amorphous-phase InGaZnO4, O atom (bonded to 2 In and 1 Ga; 2.59 Å from the defect) at interstitial H (charge -1; as a hydroxyl; nearest metals Zn at 2.4 Å, Ga at 2.6 Å, In at 2.6 Å, In at 2.9 Å and Zn at 3.2 Å) by r2SCAN (remark: not checked against measurements; a learned potential made the glass; it may ionize in a larger cell; metals trap two of the electrons, and in HSE06 such forms are almost never as stable as charge +1; includes a lasting rearrangement of the glass; without the cell's charged background, about 0.2 eV higher per unit of positive charge; with the core hole its sign may differ) => O 1s binding energy shift in the initial-state approximation, relative to the O mean in the pristine film -0.42 eV, initial-state ΔBE(O 1s) vs. the same atom without the defect -0.08 eV
aqueous cleavage of the Si-H bond of Si(SiH3)(NH2)(OH)-H (a cluster model of silicon with nitrogen) by HF, associative pathway, 3 additional explicit waters, etchant concentration 1 mol/L by PBE0-D3(BJ)/SMD//B3LYP-D4 (remark: this method missed its lab check) => ΔGRC relative to isolated reactants (T = 25 °C) 2.4 kJ/mol, Gibbs energy of the first transition state relative to the separated reactants (Si-F forms and Si-O forms, 25 °C) 51.9 kJ/mol, Gibbs energy of the addition intermediate at 25 °C measured from the isolated reactants 12.6 kJ/mol, ΔG(separated reactants → TS2) at 25 °C (3 H transfers with Si–H bond breaking) 53.2 kJ/mol, Gibbs free energy of the product complex relative to the separated reactants at 25 °C -110.9 kJ/mol
bare Cu(111), tetraisopropoxohafnium adsorbed on a full inhibitor layer of acetylacetone (enol) (bound by Hacac → C5H7O2* + ½ H2; 2.7 per nm²), 1.48 nm² cell by r2SCAN+rVV10 (remark: the inhibitors move aside, over an unknown barrier) => nearest-neighbour distance from the molecule's Hf to inhibitor O 2.20 angstrom, vertical distance of the precursor's Hf above the undisturbed layer's highest heavy atom 1.9 angstrom, Q_Bader(adsorbate) -0.01 e
Sc adatom on a freestanding 2H-WS2 monolayer by HSE06 (remark: not checked against measurements) => neutral defect formation energy (hcp scandium reference) 2.52 eV
bcc Mo Σ11 (113)[1-10] symmetric tilt grain boundary containing W, solute at the most compressed Mo site of the GB, 1 atom per 0.99 nm² by r2SCAN (remark: this method missed its lab check) => segregation energy relative to a substitutional site in bulk Mo (negative = favorable segregation) 0.07 eV
an interstitial N2 molecule in amorphous In-Ga oxide (In:Ga = 1:2), at a site beside a void where it rests at charge 0 as an N2 molecule, with N bonded to In at 2.56 Å, and N bonded to no metal, Fermi level at the conduction band minimum, against N2 gas by HSE06 (relaxed in HSE06) (remark: a learned potential made the glass; not checked against measurements; without dispersion; one site in one model) => formation energy at charge 0 1.28 eV
Cl/Si(100), coverage 5.1 Cl nm⁻², adsorbed on the clean p(2×2) buckled-dimer reconstruction, reaction HCl(g) → Cl(surface) + 1/2 H2(g), 1.18 nm^2 surface supercell by HSE06//r2SCAN+rVV10 (remark: r2SCAN+rVV10 missed its lab check on metals) => average reaction energy from zero to this coverage -1.69 eV
free-standing (001) slab of polar orthorhombic (Pca21) HfO2 with 6 cation layers, polar along c, 1×2 in-plane supercell, 2 ion pairs adsorbed (OH⁻ on the positive side, H⁺ on the negative side), 2 substitutional aluminum on hafnium sites and 1 oxygen vacancy per 52 Å² supercell, dopants in the cation plane nearest the negative polar surface by r2SCAN+rVV10 (remark: not checked against measurements; sensitive to the arrangement of H; the k-mesh can miss a band edge) => IP of the P+ surface 6.90 eV, ionisation potential at the negatively polarised face 6.11 eV, electron affinity E_vac − EC on the side with positive bound polarization charge 2.38 eV, electron affinity (negative polarization face) 1.59 eV, calculated energy gap (counting any surface states) 4.52 eV
C–H bond scission of adsorbed CH to C* and H* on Ir(111) by optB88-vdW//rev-vdW-DF2 (remark: the same calculation in rev-vdW-DF2 missed its lab check) => energy barrier for the surface reaction from the adsorbed initial state 1.17 eV
gaseous Nb(iPr)F4 by PBE0-D3(BJ) => d(Nb-C), centre to ligand 2.139 angstrom, closest Nb-F separation between the central atom and its ligands 1.844 angstrom, maximum Nb-F distance between the central atom and its ligands 1.872 angstrom, IAO atomic charge at the Nb centre 2.00 e, net Bader charge on the Nb center 2.83 e
polar orthorhombic (Pca2_1) HfO2, Gd on 6.25% of cation sites, Sc on 6.25% of cation sites, compensating O vacancies on 3.12% of O sites, fully relaxed, one Hf28Gd2Sc2O62 SQS, uniform switching through the tetragonal P4_2/nmc structure by r2SCAN (remark: not checked against measurements) => transition-state energy for polarization switching, relative to the initial polar state 50.8 meV per formula unit, energy difference between the reversed and initial states at fixed dopant positions 21.5 meV per formula unit, Ps along c (ΔP/2) 43.6 μC/cm²
interstitial O in a non-crystalline In-Ga-Zn mixed oxide (In:Ga:Zn = 2:1:1 by moles of metal), local structure when q = 0: peroxide unit, one O bound to Ga/In at 2.09/2.29 Å, the other to In/In at 2.18/2.19 Å by HSE06 (remark: a learned potential made the glass; not checked against measurements, and a related check on crystals missed; a single hole may be bound too weakly; one site in one model) => correlation energy U -0.56 eV
O(2×2)/Ru(0001) surface with hcp-site O at 1/4 ML coverage, surface Ru atom (bonded to H and 9 Ru, and to C of the adsorbate; 1.2 Å below the adsorbate-free surface's top heavy atom) beside intact adsorbed RuCp2, θ = 0.99 nm⁻² by PBEsol ΔSCF on r2SCAN+rVV10 geometries (remark: its lab check passed, but had no case like this) => Ru 3d5/2 core-electron binding energy (CEBE) from EF on a scale anchored to one measured line 279.65 eV, ruthenium 3d5/2 core-electron binding energy shift (ΔCEBE) from the same level in the substrate -0.34 eV
extra Cu atom in OSG (SiCOH) with a CH3:Si ratio of 1:3, charge state +1, averaged over cells by r2SCAN (remark: not checked against measurements; the glass is a bond-switching model) => diffusion barrier for 10 Å of travel starting at the global-minimum site 0.75 eV
polar orthorhombic (Pca21) Hf0.5Zr0.5O2 with N on 1.56% of the anion sites and F on 1.56% of the anion sites, stress-free, one quasi-random Hf16Zr16O62NF cell by r2SCAN (remark: not checked against measurements) => a lattice parameter 5.267 angstrom, unit-cell dimension along the b axis 5.055 angstrom, c-axis lattice constant 5.087 angstrom
Fe on W's site in free-standing monolayer 2H-WSe2 by r2SCAN+rVV10+SOC (remark: such values missed their lab check) => (+/0) CTL above the VBM 0.02 eV, (+/0) CTL below the CBM 1.39 eV, (+1/0) charge transition level relative to the vacuum level -5.06 eV, (0/-) CTL above the VBM 0.83 eV, (0/-) CTL below the CBM 0.58 eV, (0/-1) charge transition level relative to the vacuum level -4.26 eV